Calculated properties

## m-Hf0.5Zr0.5O2 (111) slab in vacuum (P21/c, 6 cation layers), Hf and Zr on alternating cation planes, unpassivated surfaces, 2 La_Hf and 1 V_O per 49 Å² supercell, dopants in the next-to-outermost cation layer
r²SCAN+rVV10 results
remark: this method missed its lab check
relative energy of La at this site vs. the film center (negative if more stable here): -0.733 eV per La

## a free-standing (-111) film of 6 cation layers cut from monoclinic (P21/c) ZrO2, with 2 H2O taken up on each face, doped with 2 La for Zr and 1 O vacancy per 44 Å² cell, dopants in the outermost cation layer
one-shot HSE06 on r²SCAN+rVV10 orbitals and geometries results
remark: the same calculation in r2SCAN+rVV10 missed its lab check; includes a lasting rearrangement of the host
relative energy of La at this site vs. the film center (negative if more stable here): -1.158 eV per La

## vacuum-separated HfO2 (111) slab containing 6 cation planes and constructed from the non-centrosymmetric orthorhombic structure (space group Pca2_1), P along c, 1 × (+OH⁻ positive face, +H⁺ negative face), 2 La-for-Hf substitution and 1 V_O per 45 Å² surface cell, dopants in the first cation layer at the P-head face
r²SCAN on r²SCAN+rVV10 geometries results
remark: the same calculation in r2SCAN+rVV10 missed its lab check
relative energy of La at this site vs. the film center (negative if more stable here): -1.527 eV per La